Calculated properties

## fluorinated monoclinic HfO2(-111), with 18.3 F per nm², Hf atom (bonded to 4 N, and to F of the surface) of intact adsorbed Hf(NEtMe)4, coverage 0.76 per nm²
r2SCAN ΔSCF on r2SCAN+rVV10 geometries results
remark: not checked against measurements; the surface is metastable, as it has a lower form; a bond of the surface opens; less sure for a transition metal in a compound
ΔBE(Hf 4f7/2) vs. Hf bonded to 4 N in Hf(NEtMe)4(g): 1.47 eV
initial-state effect on the Hf 4f7/2 BE shift, referenced to Hf with 4 N neighbours in gas-phase tetrakis(ethylmethylamido)hafnium: 2.23 eV
final-state (screening) contribution to the Hf 4f7/2 core-level shift relative to Hf bonded to 4 N in gaseous Hf(NEtMe)4: -0.76 eV

## wurtzite GaN (P63mc), Be on Ga's site next to a vacancy of N, net spin 0 μB at charge +2 and 1 μB at charge +1
HISS results
remark: one charge is never the lowest (negative U); such values missed their lab check
lattice relaxation energy in charge state +2, starting from the relaxed structure of charge state +1: 1.04 eV
Huang-Rhys parameter for charge state +2, from the relaxed geometry of charge state +1: 44
accepting-mode phonon energy ħΩ for charge state +2, along the +2/+1 configuration coordinate: 21 meV
lattice relaxation energy in charge state +1, starting from the relaxed structure of charge state +2: 1.09 eV
Huang-Rhys parameter for charge state +1, from the relaxed geometry of charge state +2: 42
accepting-mode phonon energy ħΩ for charge state +1, along the +2/+1 configuration coordinate: 23 meV

## 4H-silicon carbide, Cd substitutional on Si (Cd_Si), 4H polytype, charge 0, spin 1, on the hexagonal site of Si, about Cs symmetry, nucleus: C with 4 Si at 1.88 to 1.89 Å, 2.89 Å from the atom with the most spin
HSE06 hybrid DFT results
¹³C hyperfine tensor eigenvalue with the smallest absolute value: 4.19 MHz
A(¹³C) principal value (second largest in magnitude): 4.25 MHz
largest-magnitude principal value of the ¹³C hyperfine tensor: 12.2 MHz
part of the ¹³C hyperfine constant a_iso due to core-electron spin polarization: -2.77 MHz

## zincblende gallium phosphide (No. 216), H-N pair (H_i–N_P), charge +1, atom: Ga with 1 N at 2.06 Å and 3 P at 2.35 to 2.40 Å, 2.1 Å from the defect
HSE06 ΔSCF on r2SCAN geometries results
remark: such values missed their lab check, which had only other elements; one k-point can split like atoms by about 0.3 eV
Ga 2p core-level shift (CLS) referenced to the ideal bulk crystal: 0.56 eV

## non-crystalline SiOₓ of composition x = 1.5 (Si44O66 cell), reaction Si-O + HCl → Si-Cl + H-O of one molecule with one Si-O bond, for a single 1.66 Å bond selected for its low transition-state energy, attacked Si coordinated by 2 O and 2 Si, leaving O by 2 Si, Si–O–Si angle 145°
r2SCAN on r2SCAN+rVV10 geometries results
remark: the same calculation in r2SCAN+rVV10 missed its lab check on reaction energies; the glass is a bond-switching model
reaction energy relative to the gas-phase molecule and the pristine glass (negative = exothermic): 0.19 eV

## the reaction CH3C* → CH3* + C* on Mo/Si-terminated tetragonal MoSi2(110)
harmonic transition-state theory on rev-vdW-DF2 results
remark: this method missed its lab check on barriers
log10 of the forward rate coefficient in s⁻¹ at 200 °C: -6.1
log10 of the forward rate coefficient in s⁻¹ at 300 °C: -2.8
log10 of the forward rate coefficient in s⁻¹ at 400 °C: -0.5
log10(k_rev/s⁻¹) at 300 °C, per site at unit coverages: 5.0

## the reactant complex of the gas-phase ligand exchange SiH(N(CH3)2)3 + Al(CH3)3 → SiH(CH3)(N(CH3)2)2 + Al(N(CH3)2)(CH3)2, singlet
ωB97M-V//ωB97X-D3(BJ) results
remark: not checked against measurements
enthalpy at 298 K with respect to the infinitely separated reactants: -83.6 kJ mol⁻¹

## Ruddlesden-Popper Sr5Ti4O13 supercell (2 f.u.) in which Zr replaces 2 of the Ti atoms, lowest arrangement found, stress-free, space group Cc, the ideal Ruddlesden-Popper cell's axes a ≤ b
DFT (PBEsol) results
remark: the same calculation in PBEsol on the r2SCAN+rVV10 structure missed its lab check
high-frequency dielectric constant along a: 5.34
high-frequency relative permittivity ε∞ in the b direction: 5.34
ε∞ (E ∥ c): 5.28

## Ga diffusion along the coincidence interface of Rh(111) with Ti-terminated TiN(111), matched at 16:13 surface cells, rotated by 13.9°, TiN strained by -0.4% and -0.4%
DFT (PBEsol) results
remark: the same calculation in r2SCAN missed its lab check; an idealized interface; metastable, as the host can rebuild around the defect
relative stability of the Ga_Rh–V_Rh pair (energy above the most stable Ga state there): 1.43 eV

## non-crystalline In–Ga–Zn oxide with [In]:[Ga]:[Zn] = 1:3:6, O atom (bonded to 1 In and 2 Ga; 3.26 Å from the defect) at an O vacancy holding one H (charge +1; as H on metal; the missing O was bonded to 1 In, 1 Ga and 2 Zn; nearest metals Zn at 1.9 Å, Zn at 2.0 Å, Ga at 2.4 Å, In at 2.4 Å and Zn at 2.9 Å)
LAK on r2SCAN geometries results
remark: such values missed their lab check; a learned potential made the glass
¹⁷O quadrupole coupling constant (C_Q): 4.17 MHz

## gas-phase dissociation S(OH)(OtBu) → S(OtBu) + OH
ωB97M-V//ωB97X-D3(BJ) results
remark: not checked against measurements
bond dissociation energy (BDE) at 0 K: 3.12 eV

## abstraction SiH3N(CH3)2(g) + Br(g) → SiH3N(CH2)(CH3)(g) + HBr(g)
CCSD(T)//ωB97X-D3(BJ) results
ΔH of reaction at 298 K: 18.2 kJ mol⁻¹

## bcc W symmetric tilt Σ9 (114)/[1-10] GB with Zn solute, area per solute atom of 0.85 nm²
DFT (PBEsol) results
remark: only its sign in r2SCAN was checked against measurements
free-surface minus interface segregation energy per solute atom (Rice-Wang, negative = embrittling), with the solute at its as-cleaved surface site: -1.41 eV

## zincblende indium phosphide (No. 216), Ag substitutional on In (Ag_In), total magnetization (μB): 1 for q = -1, 0 for q = -2
r2SCAN + one-dimensional multiphonon theory with HSE06 coupling results
remark: from an extrapolated curve; other routes probably dominate; such values missed their lab check badly, and real capture can be far faster
hole capture cross section by direct multiphonon emission at 300 K for the defect in charge state -2: 4.4e-19 cm²

## gaseous CdBr, name: cadmium monobromide
binary-encounter-Bethe (BEB) theory on G0W0 levels//ωB97X-D3(BJ) results
remark: not checked against measurements
rate coefficient for ionization by electron impact (Maxwell–Boltzmann distribution, k_BT_e = 2 eV): 5.7e-16 m³/s
rate coefficient for ionization by electron impact (Maxwell–Boltzmann distribution, k_BT_e = 3 eV): 3.7e-15 m³/s
rate coefficient for ionization by electron impact (Maxwell–Boltzmann distribution, k_BT_e = 5 eV): 2e-14 m³/s
rate coefficient for ionization by electron impact (Maxwell–Boltzmann distribution, k_BT_e = 10 eV): 8.3e-14 m³/s

## TaCl5* → TaCl4* + Cl* on Ta-precovered, Al-terminated Al3Ta(110) (17.9 Ta/nm²), 1.4 nm² surface supercell
r2SCAN+rVV10//rev-vdW-DF2 results
remark: the same calculation in rev-vdW-DF2 missed its lab check on clean surfaces' barriers; an adsorbed state may be short-lived; it may split as it lands; further bonds break past the saddle
forward activation barrier from the adsorbed reactant: 0.01 eV

## SiO2-on-silicon system with (110) substrate orientation, Si atom (bonded to 1 O at 1.64 Å and 3 Si at 2.34 to 2.38 Å; 3.2 Å from the defect's centre; 1.0 Å into the Si from the interface) at interstitial H (charge +1; 1.7 Å into the Si from the interface) in a stack
HSE06 ΔSCF results
remark: atoms' shifts narrowly missed their lab check; one small model of the interface; the frozen core made Si's shifts 12% too large in test molecules
change in the same atom's Si 2p binding energy on introducing the defect: 0.66 eV

## amorphous indium zinc oxide with an atomic In:Zn ratio of 2:1, O atom (bonded to 3 In; 3.55 Å from the defect) at an O vacancy holding one H (charge -1; as H on metal; the missing O was bonded to 3 In; nearest metals In at 1.7 Å, In at 1.9 Å, In at 2.2 Å, In at 3.3 Å and In at 3.7 Å)
HSE06 on r2SCAN geometries results
remark: such values missed their lab check; a learned potential made the glass; it may ionize in a larger cell; metals trap two of the electrons, and in HSE06 such forms are almost never as stable as charge +1
¹⁷O quadrupole coupling constant (C_Q): 5.47 MHz

## polar orthorhombic (Pca21) Hf0.5Zr0.5O2 with Ti on 12.5% of the cation sites, (111) film at 0% biaxial strain, one quasi-random Hf14Zr14Ti4O64 cell, uniform polarization reversal with the polar and spacer layers swapping roles
r2SCAN meta-GGA results
remark: the same calculation in r2SCAN+rVV10 missed its lab check; another path to the same state is lower; real films switch at far lower fields
intrinsic switching field from the maximum slope of the energy path, forward: 5.9 MV/cm
intrinsic coercive field from the maximum slope of the switching path, backward: 7.5 MV/cm

## ordered Hf0.5Zr0.5O2 (No. 7), Co substitutional on Hf (Co_Hf), polar orthorhombic phase, Hf and Zr in alternate (001) planes, charge -1, spin 2, about C1 symmetry, nucleus: Co with 6 O at 1.86 to 2.22 Å, part of the defect and with the most spin
r2SCAN on HSE06 geometries results
remark: not checked against measurements
cobalt-59 electric quadrupole coupling constant eQV_zz/h: 157 MHz

## AlF3 (aluminum fluoride), PKA on the F sublattice, α-AlF3, 2 Al neighbours, 176-atom supercell at 0 K, PKA direction ≈3° from [0001], 54° from the closest bond direction, impact parameter 0.8 Å with the F atom 4.1 Å ahead
r2SCAN molecular dynamics results
maximum PKA displacement at a recoil energy of 11.9 eV: 2.29 Å
maximum PKA displacement at a recoil energy of 14.3 eV: 2.73 Å
maximum PKA displacement at a recoil energy of 15.7 eV: 3.09 Å
maximum PKA displacement at a recoil energy of 17.2 eV: 3.54 Å

## amorphous In-Ga oxide (In:Ga = 3:1), O atom (bonded to 3 In and 1 Ga; 3.34 Å from the defect) at an O vacancy with one H 2.6 Å away (charge -1; as H on metal; the missing O was bonded to 3 In; the metals nearest to the vacant site are In at 1.6 Å, In at 2.2 Å, In at 2.5 Å, In at 2.8 Å and Ga at 3.0 Å)
HSE06 on r2SCAN geometries results
remark: such values missed their lab check; a learned potential made the glass; it may ionize in a larger cell; metals trap two of the electrons, and in HSE06 such forms are almost never as stable as charge +1
¹⁷O quadrupole coupling constant (C_Q): 1.23 MHz

## Pt diffusing along the (11-21)[1-100] STGB of hcp Ru
DFT (PBEsol) results
remark: the same calculation in r2SCAN missed its lab check
segregation energy from the energetically most favorable site in bulk ruthenium (negative if exothermic): -0.13 eV

## a-Al2O3 on monolayer MoS2, O atom (bonded to 2 Al at 1.71 to 1.72 Å with an angle of 116°; 0.0 Å from the defect's centre; 1.1 Å into the amorphous Al2O3 from the interface) at an O dangling bond (backed by two Al) (charge -1; 1.1 Å into the amorphous Al2O3 from the interface) in a stack
r2SCAN ΔSCF on HSE06+D3(BJ) geometries results
remark: atoms' shifts narrowly missed their lab check; one small model of the interface; includes a wider rearrangement of the stack; not converged with the cell's size
O 1s core-level shift with respect to the mean binding energy in the interior of a-Al2O3 without the defect: -2.16 eV

## InGaZnO4 quenched into the amorphous state at 3 K ps⁻¹, Zn atom (neighbours O at 2.00, 2.00, 2.19 and 2.28 Å; H at 1.59 Å; nearest metal Zn at 2.96 Å; 1.59 Å from the defect) at interstitial H (charge -1; as H on metal; nearest metals Zn at 1.6 Å, Ga at 1.7 Å, Zn at 3.0 Å, Ga at 3.2 Å and In at 3.3 Å)
LAK on r2SCAN geometries results
remark: such values missed their lab check; a learned potential made the glass; usually not the lowest form at this charge
⁶⁷Zn quadrupole coupling C_Q (eQV_zz/h): 31.9 MHz
ηQ: 0.83

## monoclinic zirconia (No. 14), C-C pair (C_O–C_O), charge -1, spin 1/2, on the O site with 4 Zr at a mean 2.21 Å and the O site with 3 Zr at a mean 2.09 Å, about C1 symmetry, nucleus: Zr with 6 O at 2.03 to 2.51 Å and 1 C at 2.26 Å, 2.26 Å from the atom with the most spin
PBEsol on HSE06 geometries results
remark: hardly checked against measurements for such a metal; this charge is never the stable one; much of the isotropic part may be the PAW potential's error; the isotropic part is numerically unsure by about 3 MHz; the orbital term is left out, and may be large; the isotropic part lacks core polarization
a_iso(⁹¹Zr): 20.6 MHz

## hydroxylated α-Al2O3(0001), with 15.3 bridging OH per nm², reaction O-H* + Si(OMe)4 → O-Si(OMe)3* + MeOH (first ligand exchange), 1.37 nm² cell
r2SCAN+rVV10 results
vibrational zero-point contribution to the energy barrier from the adsorbed state: -0.13 eV
ΔZPE (separated reactants → transition state): -0.12 eV
zero-point energy correction to the adsorption energy before reaction: 0.01 eV
zero-point energy correction to the reaction energy (separated reactants to separated products): -0.06 eV

## HfSi2 (hafnium disilicide) (No. 63), (110) face, C49-type, c < a < b, 17.7-Å slab, Si-terminated on both faces, cut at a 0.70 Å plane spacing, reconstructed surface cell 3.64 Å × 15.05 Å, one face, Si at a depth of 0.61 Å from the outermost atom
r2SCAN meta-GGA results
remark: r2SCAN probably overstates the clean faces' magnetism; may depend on the slab's thickness; the slab may have begun to change phase, so it may depend on the thickness
net Bader charge: -0.66 e
nearest-neighbour Si-Si distance, smaller of 2 distinct values: 2.325 Å
shortest Si-Si distance, higher of its 2 distinct values: 2.328 Å
atomic magnetic moment: 0.00 μB

## 3C-silver, Ga–vacancy pair moving on the Ag sublattice, path: the lowest for long-range travel
DFT (PBEsol) results
remark: this method missed its lab check
ΔVm (> 0 if the migration barrier rises under compression): 2.3 Å^3
biaxial strain sensitivity of the activation energy for migration, (111) plane, tension positive, signed minimum over orientations: -25 meV/%
rate of change of the diffusion barrier with equibiaxial tensile strain in the (111) plane, highest value over orientations: 0 meV/%
(∂Em/∂ε)_min over orientations, uniaxial stress along [100], tension positive: -48 meV/%
max. dE_m/dε over orientations (uniaxial stress ∥ [100], tensile ε > 0): 20 meV/%

## amorphous In-Ga-Zn oxide (In:Ga:Zn = 1:4:1), O atom (bonded to 1 In and 2 Ga; 2.69 Å from the defect) at an O vacancy holding one H (charge +1; as H on metal; the missing O was bonded to 3 Ga; nearest metals Ga at 1.8 Å, Ga at 2.0 Å, Ga at 2.5 Å, Ga at 3.4 Å and In at 3.6 Å)
r2SCAN meta-GGA results
remark: such values missed their lab check; a learned potential made the glass
¹⁷O quadrupole coupling constant (C_Q): 4.97 MHz
ηQ: 0.65

## ZnTe (F-43m), Ge on Te's site, charge -2, no free-carrier scattering, 1e20 defects/cm³
HSE06 (partly with r2SCAN force constants) + T-matrix and Boltzmann transport results
remark: the same calculation in r2SCAN missed its lab check on dopants that give free carriers; the change in the bonds probably reaches beyond the atoms calculated
LTC at 300 K with the defect modelled solely by its mass difference ΔM: 16.7 W/m·K

## hydroxylated (0001) slab of hexagonal La2O3 (OH coverage: 10.0 nm⁻²), O atom (in AlClHO; bonded to H and Al; accepting an H bond from O) of the adsorbed product of the step O-AlMeCl* + H2O → O-AlCl(OH)* + CH4 (earlier: AlMe2Cl monomer binds at O-H and loses Me as CH4), areal coverage of 0.83 per square nanometer
r2SCAN ΔSCF on r2SCAN+rVV10 geometries results
remark: its lab check passed, but had no case like this; one of several forms of this termination; the surface is metastable, as it has a lower form; the substrate's O line converged slowly; the product may have lower forms
O 1s initial-state shift vs. the substrate line: 1.15 eV